* hexagonal close-packed titanium, dilute-limit Nb incorporation: PBEsol ΔH_sol(Nb on Ti site) 0.38 eV, Ti-site substitutional solution enthalpy of Nb at solute saturation 0.38 eV, change in supercell volume on replacing one titanium atom with niobium 1.3 Å³